Simulation summary

At the RPBE on r2SCAN geometries level, tantalum diffusing by the vacancy mechanism in nickel monoaluminide (Pm-3m) (on the Al sublattice, in a pair with one Al vacancy) (remark: not checked against measurements) shows a solute-vacancy binding energy (positive if they attract) of 0.31 eV.